Simulation summary

ordered Ge0.2Si0.8 (space group R3m, No. 160) ((0001) plane strained biaxially by +0.75%) was studied in GGA-PBEsol, where its strain normal to the (0001) plane equals -0.314 %. 1T-niobium ditelluride (space group P-3m1, No. 164) ((0001) plane strained biaxially by +1.5%) was studied in PBE+D3(BJ), where its strain normal to the (0001) plane equals -1.071 %. Within GGA-PBEsol, Co3Ge2SiTi3 (space group P-6, No. 174) ((0001) plane strained biaxially by -1%) is found to have a strain normal to the (0001) plane of 1.000 %. Within DFT-LDA, CaSb2Zn2 (space group P-3m1, No. 164) ((0001) plane strained biaxially by -1.5%) is found to have a strain normal to the (0001) plane of 1.185 %. Ag2Co5Cu (space group P3m1, No. 156) ((0001) plane strained biaxially by -2.25%) was studied in GGA-PBEsol, where its strain normal to the (0001) plane equals 1.581 %. HfTa4C5 (space group R-3m) (+1% biaxial strain in the (0001) plane) was studied in GGA-PBEsol, where its strain normal to the (0001) plane equals -0.699 %. Within PBE+D3(BJ), ordered Sn0.75Si0.25Se2 (space group P-3m1, No. 164) ((0001) plane strained biaxially by -1.5%) is found to have a strain normal to the (0001) plane of 1.384 %. ordered PtSe1.5Te0.5 (space group P3m1, No. 156) ((0001) plane strained biaxially by -1.6%) was studied in rev-vdW-DF2, where its strain normal to the (0001) plane equals 1.132 %. Within GGA-PBEsol, smithsonite (ZnCO3) (space group R-3c) (+1.5% biaxial strain in the (0001) plane) (remark: doubtful) is found to have a strain normal to the (0001) plane of -1.520 %. CdHgSeTe (space group P3m1, No. 156) ((0001) plane strained biaxially by -2%) was studied in r2SCAN meta-GGA, where its strain normal to the (0001) plane equals 1.647 %. Within GGA-PBE, GaAlAsSb (space group R3m) (-1% biaxial strain in the (0001) plane) is found to have a strain normal to the (0001) plane of 0.490 %. Al3C3Sc (space group P6_3/mmc, No. 194) ((0001) plane strained biaxially by +1.5%) was studied in r2SCAN meta-GGA, where its strain normal to the (0001) plane equals -0.609 %.